[Pt(C$_2$H$_7$NO)$_2$]²⁺ complex in water, square planar, singlet, ligand bound by 2 alcohol OH and 2 amine N, protonated at coordinated alcohol O ×2; ligand, in any protonation state: ethanolamine; B3LYP-D4/C-PCM with no outer waters; Pt–N coordination bond length for the ligand's amine group 2.032 Å; d(Pt–OH, ligand alcohol) 2.090 Å